Simulation summary

| Formula | Space group | System | Method | Remark | Result |
|---|---|---|---|---|---|
| a free-standing (111) film of 3 cation layers cut from polar orthorhombic (Pca21) HfO2 | - | polar axis c, with 1 × (F⁻ added on the positive face and O replaced by F on the negative face) per 45 Å² cell | r2SCAN+rVV10 | not checked against measurements | polar displacement at the film center normalized to the bulk value (along the bulk polar direction) 100 %; magnitude of the in-plane cation–anion polar displacement at the film center 0.221 Å; relative cation–anion displacement at the centre of the film (positive for cations shifted towards the positive surface) 0.184 Å |
| Nb-doped β-Ga2O3 (C2/m, 2.5% of Ga sites substituted, 9.5×10²⁰ cm⁻³) | - | neutral dopant in a periodic supercell, site coordinated by 6 O, undoped r2SCAN lattice parameters, Cs site symmetry, without SOC | LAK on r2SCAN geometries | not checked against measurements; dopant states pin the Fermi level, so the carrier count is an estimate | mean energy of the minority-spin Nb d level in the conduction band (above the valence band edge) 5.41 eV; bottom of the minority-spin Nb d level in the conduction band (above the valence band edge) 5.03 eV; top of the minority-spin Nb d level in the conduction band (above the valence band edge) 5.70 eV; electron occupancy of the spin-down (minority) Nb d level in the conduction band 0.0 %; share on Nb of the minority-spin Nb d level in the conduction band 67 % |
| a-In–Ga–Zn–O with cation ratio In:Ga:Zn = 2:2:1 | - | O atom (bonded to 3 In and 1 Ga; 3.77 Å from the defect) at interstitial H (charge +1; as a hydroxyl; nearest metals Zn at 2.5 Å, Zn at 2.6 Å, Ga at 2.7 Å, In at 2.7 Å and In at 2.9 Å) | LAK on r2SCAN geometries | such values missed their lab check; a learned potential made the glass | NQCC C_Q for ¹⁷O -1.56 MHz |
| Y2AlGe3 | Pnma | r2SCAN structure, axes b < a < c | LAK | - | vF (Fermi-surface average) 4.78 ×10⁵ m/s |